{"compound": "orthorhombic BeSiN2", "space_group": "Pna21", "system": "(001) biaxial strain, ε = +1.6%", "method": "HSE06", "calculated energy band gap [eV]": 6.55}
{"compound": "AlBAs2", "space_group": "P-4m2", "system": "(001) biaxial strain, ε = +1%", "method": "WC", "calculated energy band gap [eV]": 0.63}